First-principles data

crystal & space group & system & theory & remark & result \\
\hline
hexagonal vanadium disilicide & P6$_{2}$22 & isolated [2$\bar{1}$$\bar{1}$0] wire in vacuum, 0.79 nm in diameter,, modeled as a periodic V$_{6}$Si$_{12}$ cell of 18 atoms & r²SCAN & not checked against measurements; partly reconstructed from the ideal cut; magnetic here, unlike the bulk, perhaps spuriously & per-atom excess energy E$_{exc}$ vs. bulk (0 K) 0.859 eV per atom; excess energy normalized by the nominal surface area at 0 K 2.19 J m⁻² \\
tetragonal titanium aluminide & P4/mmm & freestanding 1.83-nm-thick (001)-oriented thin film, 9 atomic layers thick, Al-terminated on both sides, indices refer to the four-atom unit cell & PBEsol on rescaled r²SCAN geometries & not checked against measurements & energy per atom relative to the bulk crystal at 0 K (excess atoms referenced to Al metal) 0.152 eV per atom; E$_{excess}$/A$_{nominal}$ at 0 K (surplus atoms vs. metallic Al) 1.40 J m⁻² \\
orthorhombic rhodium silicide & Pnma & freestanding 0.31-nm-thick (010)-oriented thin film, 2 ML thick & PBEsol on rescaled r²SCAN geometries & not checked against measurements & per-atom excess energy E$_{exc}$ vs. bulk (0 K) 0.972 eV per atom; excess energy normalized by the nominal surface area at 0 K 1.78 J m⁻² \\
cubic nickel disilicide & Fm$\bar{3}$m & freestanding 1.86-nm-thick (111)-oriented thin film, 18 atomic planes, both surfaces ending in Si 0.78 Å above the adjacent Ni plane as cut & RPBE on rescaled r²SCAN geometries & not checked against measurements & per-atom excess energy E$_{exc}$ vs. bulk (0 K) 0.082 eV per atom; excess energy normalized by the nominal surface area at 0 K 0.91 J m⁻² \\
cubic molybdenum & Im$\bar{3}$m & freestanding 0.16-nm-thick (100)-oriented thin film, 1-atom-thick layer & PBEsol on rescaled r²SCAN geometries & not checked against measurements; the relaxation wasn't fully converged & per-atom excess energy E$_{exc}$ vs. bulk (0 K) 5.366 eV per atom; excess energy normalized by the nominal surface area at 0 K 4.39 J m⁻² \\
cubic tungsten & Im$\bar{3}$m & freestanding 1.11-nm-thick (100)-oriented thin film, 7 ML thick & r²SCAN & not checked against measurements; the relaxation wasn't fully converged; magnetic here, unlike the bulk, perhaps spuriously & per-atom excess energy E$_{exc}$ vs. bulk (0 K) 0.787 eV per atom; excess energy normalized by the nominal surface area at 0 K 4.38 J m⁻² \\
cubic scandium trialuminide & Pm$\bar{3}$m & freestanding 3.06-nm-thick (100)-oriented thin film, 15-layer slab, Al-terminated on both sides & RPBE on rescaled r²SCAN geometries & not checked against measurements & energy per atom relative to the bulk crystal at 0 K (excess atoms referenced to Al metal) 0.078 eV per atom; E$_{excess}$/A$_{nominal}$ at 0 K (surplus atoms vs. metallic Al) 1.09 J m⁻² \\
hexagonal tungsten carbide & P$\bar{6}$m2 & freestanding 1.17-nm-thick (11$\bar{2}$0)-oriented thin film, 8 ML thick & r²SCAN & not checked against measurements; magnetic here, unlike the bulk, perhaps spuriously & per-atom excess energy E$_{exc}$ vs. bulk (0 K) 0.448 eV per atom; excess energy normalized by the nominal surface area at 0 K 4.00 J m⁻² \\
hexagonal ruthenium & P6$_{3}$/mmc & freestanding 1.17-nm-thick (10$\bar{1}$0)-oriented thin film, 10-atomic-layer slab, Ru-terminated on both sides with an unrelaxed first interlayer spacing of 0.78 Å & PBEsol on rescaled r²SCAN geometries & not checked against measurements & per-atom excess energy E$_{exc}$ vs. bulk (0 K) 0.486 eV per atom; excess energy normalized by the nominal surface area at 0 K 3.41 J m⁻² \\
cubic IrAl & Pm$\bar{3}$m & freestanding 2.96-nm-thick (110)-oriented thin film, 14 ML thick & r²SCAN & not checked against measurements & per-atom excess energy E$_{exc}$ vs. bulk (0 K) 0.111 eV per atom; excess energy normalized by the nominal surface area at 0 K 1.97 J m⁻² \\
TiSi2 & Fddd & free-standing 2.34 nm thick (001) film, with a the shortest axis and c the longest, 11 atomic layers & r²SCAN & not checked against measurements & per-atom excess energy E$_{exc}$ vs. bulk (0 K) 0.150 eV per atom; excess energy normalized by the nominal surface area at 0 K 2.01 J m⁻² \\
Au & Fm-3m & free-standing 1.04 nm diameter [110] nanowire, 14 atoms per repeat & RPBE on rescaled r²SCAN geometries & not checked against measurements & per-atom excess energy E$_{exc}$ vs. bulk (0 K) 0.287 eV per atom; excess energy normalized by the nominal surface area at 0 K 0.65 J m⁻² \\
cubic ruthenium monosilicide & Pm$\bar{3}$m & freestanding 1.9-nm-thick (100)-oriented thin film, 13-layer slab, Si-terminated on both sides & PBEsol on rescaled r²SCAN geometries & not checked against measurements & energy ΔE above the bulk crystal at T = 0 K with diamond-phase Si as the reservoir for atoms in excess of stoichiometry 0.178 eV per atom; excess energy normalized by nominal surface area (T = 0 K, extra atoms referred to diamond-phase Si) 2.19 J m⁻² \\
tetragonal titanium trialuminide & I4/mmm & freestanding 1.07-nm-thick (001)-oriented thin film, D022 structure, 5 atomic layers, both faces Al-terminated & PBEsol on rescaled r²SCAN geometries & not checked against measurements & energy per atom relative to the bulk crystal at 0 K (excess atoms referenced to Al metal) 0.253 eV per atom; E$_{excess}$/A$_{nominal}$ at 0 K (surplus atoms vs. metallic Al) 1.39 J m⁻² \\
TaN & P-6m2 & free-standing 0.57 nm diameter [10-10] nanowire, 12 atoms per repeat, as Ta6N6 & PBEsol on rescaled r²SCAN geometries & not checked against measurements; run without spin, though it may be magnetic & per-atom excess energy E$_{exc}$ vs. bulk (0 K) 1.673 eV per atom; excess energy normalized by the nominal surface area at 0 K 3.57 J m⁻² \\
cubic cobalt & Fm$\bar{3}$m & freestanding 0.2-nm-thick (111)-oriented thin film, 1-atom-thick layer & RPBE on rescaled PBEsol geometries & not checked against measurements & per-atom excess energy E$_{exc}$ vs. bulk (0 K) 1.372 eV per atom; excess energy normalized by the nominal surface area at 0 K 2.01 J m⁻² \\
orthorhombic titanium monosilicide & Pnma & freestanding 0.75-nm-thick (001)-oriented thin film, 12 atomic layers, both surfaces Si/Ti-terminated and cleaved 1.13 Å above the next Si/Ti layer & PBEsol on rescaled r²SCAN geometries & not checked against measurements & per-atom excess energy E$_{exc}$ vs. bulk (0 K) 0.521 eV per atom; excess energy normalized by the nominal surface area at 0 K 2.14 J m⁻² \\
orthorhombic dinickel silicide & Pnma & freestanding 0.7-nm-thick (001)-oriented thin film, 12 atomic planes, both surfaces ending in Ni 0.64 Å above the adjacent Si plane as cut & RPBE on rescaled r²SCAN geometries & not checked against measurements & per-atom excess energy E$_{exc}$ vs. bulk (0 K) 0.342 eV per atom; excess energy normalized by the nominal surface area at 0 K 1.73 J m⁻² \\
hexagonal osmium & P6$_{3}$/mmc & isolated [10$\bar{1}$0] wire in vacuum, 0.55 nm in diameter,, 8 atoms in one repeat length & r²SCAN & not checked against measurements; magnetic here, unlike the bulk, perhaps spuriously & per-atom excess energy E$_{exc}$ vs. bulk (0 K) 2.490 eV per atom; excess energy normalized by the nominal surface area at 0 K 3.90 J m⁻² \\
cubic copper & Fm$\bar{3}$m & isolated [111] wire in vacuum, 0.85 nm in diameter,, 31 atoms in one repeat length & r²SCAN & not checked against measurements & per-atom excess energy E$_{exc}$ vs. bulk (0 K) 0.658 eV per atom; excess energy normalized by the nominal surface area at 0 K 1.97 J m⁻² \\
MoSi2 & I4/mmm & free-standing 1.65 nm diameter [100] nanowire, 51 atoms per repeat, as Mo17Si34 & r²SCAN & not checked against measurements; magnetic here, unlike the bulk, perhaps spuriously & per-atom excess energy E$_{exc}$ vs. bulk (0 K) 0.524 eV per atom; excess energy normalized by the nominal surface area at 0 K 2.59 J m⁻² \\
hexagonal palladium silicide & P$\bar{6}$2m & freestanding 0.19-nm-thick (0001)-oriented thin film, 1 atomic layer, both faces Pd/Si-terminated and cut 1.75 Å above the next Pd/Si layer & r²SCAN & not checked against measurements & energy ΔE above the bulk crystal at T = 0 K with diamond-phase Si as the reservoir for atoms in excess of stoichiometry 1.413 eV per atom; excess energy normalized by nominal surface area (T = 0 K, extra atoms referred to diamond-phase Si) 1.56 J m⁻² \\
cubic ruthenium aluminide & Pm$\bar{3}$m & freestanding 1.05-nm-thick (110)-oriented thin film, 5 ML thick & PBEsol on rescaled r²SCAN geometries & not checked against measurements & per-atom excess energy E$_{exc}$ vs. bulk (0 K) 0.398 eV per atom; excess energy normalized by the nominal surface area at 0 K 2.54 J m⁻² \\
cubic rhodium & Fm$\bar{3}$m & isolated [111] wire in vacuum, 0.8 nm in diameter,, 24 atoms in one repeat length & RPBE on rescaled r²SCAN geometries & not checked against measurements & per-atom excess energy E$_{exc}$ vs. bulk (0 K) 0.979 eV per atom; excess energy normalized by the nominal surface area at 0 K 2.22 J m⁻² \\
cubic rhodium aluminide & Pm$\bar{3}$m & freestanding 0.45-nm-thick (100)-oriented thin film, 3-layer slab, Al-terminated on both sides & PBEsol on rescaled r²SCAN geometries & not checked against measurements; the relaxation wasn't fully converged & energy per atom relative to the bulk crystal at 0 K (excess atoms referenced to Al metal) 0.608 eV per atom; E$_{excess}$/A$_{nominal}$ at 0 K (surplus atoms vs. metallic Al) 1.65 J m⁻² \\
TaP & I41md & free-standing 0.5 nm thick (100) film, 3 atomic layers & r²SCAN & not checked against measurements; magnetic here, unlike the bulk, perhaps spuriously & per-atom excess energy E$_{exc}$ vs. bulk (0 K) 1.152 eV per atom; excess energy normalized by the nominal surface area at 0 K 2.92 J m⁻² \\
cubic nickel monoaluminide & Pm$\bar{3}$m & isolated [110] wire in vacuum, 0.86 nm in diameter,, modeled as a periodic Al$_{10}$Ni$_{10}$ cell of 20 atoms & r²SCAN & not checked against measurements & per-atom excess energy E$_{exc}$ vs. bulk (0 K) 0.813 eV per atom; excess energy normalized by the nominal surface area at 0 K 2.39 J m⁻² \\
Ag & Fm-3m & free-standing 0.78 nm diameter [110] nanowire, 8 atoms per repeat & r²SCAN & not checked against measurements & per-atom excess energy E$_{exc}$ vs. bulk (0 K) 0.588 eV per atom; excess energy normalized by the nominal surface area at 0 K 1.06 J m⁻² \\
tetragonal copper dialuminide & I4/mcm & freestanding 0.99-nm-thick (110)-oriented thin film, 9-layer slab, Al-terminated on both sides, outermost Al–Al interlayer spacing 1.35 Å before relaxation & RPBE on rescaled r²SCAN geometries & not checked against measurements & energy per atom relative to the bulk crystal at 0 K (excess atoms referenced to Al metal) 0.182 eV per atom; E$_{excess}$/A$_{nominal}$ at 0 K (surplus atoms vs. metallic Al) 0.96 J m⁻² \\
Al & Fm-3m & free-standing 1.98 nm diameter [110] nanowire, 55 atoms per repeat & PBEsol on rescaled r²SCAN geometries & not checked against measurements & per-atom excess energy E$_{exc}$ vs. bulk (0 K) 0.223 eV per atom; excess energy normalized by the nominal surface area at 0 K 1.10 J m⁻² \\
cubic niobium & Im$\bar{3}$m & isolated [110] wire in vacuum, 0.83 nm in diameter,, 14 atoms in one repeat length & r²SCAN & not checked against measurements; magnetic here, unlike the bulk, perhaps spuriously & per-atom excess energy E$_{exc}$ vs. bulk (0 K) 1.347 eV per atom; excess energy normalized by the nominal surface area at 0 K 2.46 J m⁻² \\
hexagonal tantalum disilicide & P6$_{2}$22 & freestanding 0.44-nm-thick (0001)-oriented thin film, 2 ML thick & RPBE on rescaled r²SCAN geometries & not checked against measurements & per-atom excess energy E$_{exc}$ vs. bulk (0 K) 0.840 eV per atom; excess energy normalized by the nominal surface area at 0 K 2.00 J m⁻² \\